r2SCAN gives the N(i)–N(i) pair in monoclinic hafnium oxide [P2_1/c] (charge -2, on the O site with 3 Hf at 2.04 to 2.14 Å, atom: N with 1 N at 1.24 Å and 3 Hf at 2.19 to 2.60 Å, part of the defect) a N Bader charge q (ground state) of -0.55 e.